| Compound | System | Method | Remark | Result |
|---|---|---|---|---|
| OH-terminated α-cristobalite SiO2(101) bearing 4.9 single Si–OH groups per square nanometer | C atom (in C6H14NSi; bonded to 3 H and Si; one of 2 alike) of the adsorbed product of the step O-H* + SiMe3(NC4H8) → O-SiMe2(NC4H8)* + CH4, surface concentration Γ = 0.61 nm⁻² | PBEsol ΔSCF on r2SCAN+rVV10 geometries | not checked against measurements; the product may have lower forms | core-level C 1s binding-energy shift (relative to C bonded to 3 H and Si in gaseous SiMe3(NC4H8)) 0.31 eV |
| OH-terminated m-HfO2(001) (7.6 bridging OH nm⁻²) | C atom (in C3H8HfN; bonded to 3 H and C) of the adsorbed product of the step O-H* + (O)2Hf(NEtMe)2* → (O)3Hf(NEtMe)* + HNEtMe (earlier: Hf(NEtMe)4 binds at O-H and loses NEtMe as HNEtMe, then the grafted group loses NEtMe as HNEtMe to another O-H), surface concentration Γ = 0.95 nm⁻² | PBEsol ΔSCF on r2SCAN+rVV10 geometries | not checked against measurements; the product may have lower forms | C 1s BE shift referenced to C attached to 3 H and one C in TEMAHf vapor -0.14 eV |